With ωB97M-V//ωB97X-D3(BJ), we obtain for TiF4 + Al(N(CH3)2)3 → Ti(N(CH3)2)F3 + Al(N(CH3)2)2F (ligand exchange, gas phase) (remark: not checked against measurements) a reaction enthalpy at 298 K of -31.0 kJ/mol, a Gibbs energy of reaction at 100 °C and 1 bar of -46.8 kJ/mol, a Gibbs energy of reaction at 200 °C and 1 bar of -50.8 kJ/mol, a Gibbs energy of reaction at 300 °C and 1 bar of -54.8 kJ/mol and a Gibbs energy of reaction at 400 °C and 1 bar of -58.7 kJ/mol.
With CCSD(T)//PBE0-D3(BJ), we obtain for the gas-phase reaction cyclo[C(CH2CH3)(SiCl3)CHCHCHCH] → cyclo[C(CHCH3)CHCHCHCH] + SiHCl3 (remark: not checked against measurements) a reaction enthalpy at 298 K of 117.6 kJ/mol.
With PBE0-D3(BJ), we obtain for the gas-phase reaction VOCl3 + H2O → VOCl2(OH) + HCl (remark: not checked against measurements) a reaction enthalpy at 298 K of 6.9 kJ/mol and a reaction entropy at 298 K and 1 bar of 1 J/(mol K).
With ωB97M-V//PBE0-D3(BJ) in PySCF, we obtain for the gas-phase reaction Al(EtCp)(CH3)2 → Al(cyclo[C(CH2CH2)CHCHCHCH])(CH3) + CH4 (remark: not checked against measurements) a reaction enthalpy at 298 K of 61.0 kJ/mol.
With ωB97M-V//ωB97X-D3(BJ), we obtain for the gas-phase abstraction pathway from MoF5 + CH3 to MoF4 + CH3F (remark: this method missed its lab check on transition metals' reaction enthalpies) a reaction enthalpy at 298 K of -84.2 kJ/mol, a Gibbs energy of reaction at 100 °C and 1 bar of -86.8 kJ/mol, a Gibbs energy of reaction at 200 °C and 1 bar of -86.8 kJ/mol, a Gibbs energy of reaction at 300 °C and 1 bar of -86.5 kJ/mol and a Gibbs energy of reaction at 400 °C and 1 bar of -85.8 kJ/mol.
With CCSD(T)//PBE0-D3(BJ), we obtain for the gas-phase reaction SiMe3(NHSiMe3) + H2O → SiMe3(OH) + SiMe3(NH2) (remark: not checked against measurements) a reaction enthalpy at 298 K of -27.5 kJ/mol.
With r²SCAN-D4//ωB97X-D3(BJ), we obtain for the silyl-transfer reaction NbBr5 + SiH4 → Nb(SiH3)Br4 + HBr in the gas phase (remark: not checked against measurements) a reaction enthalpy at 298 K of 101.9 kJ/mol.
With r²SCAN-D4//ωB97X-D3(BJ), we obtain for the gas-phase addition RuO4 + NH3 → RuO3(NH2)(OH) (remark: not checked against measurements; a species has a lower, rearranged form) a reaction enthalpy at 298 K of 89.2 kJ/mol.